Simulation summary

DFT-PBEsol run on FeNi3 (space group Pmmn), +4.5% [100]/[001] shear strain finished: density of states within about 0.2 eV of the Fermi energy = 0.861 states/eV per atom, spin polarisation near the Fermi level = -62.52 %, max. atomic spin moment ms = 2.711 μB, strain-induced change in total energy = 5.338 meV per atom, tangential stress = 3.558 GPa; vs experimental value: unstrained FeNi3 (phase not stated): ordered moment = 2.97 μB (for Fe, ordered alloy, order about 0.9 assumed, neutron diffraction)
optB88-vdW run on AsGe2NbTe5 (space group P3m1) finished: density of states within about 0.2 eV of the Fermi energy = 0.555 states/eV per atom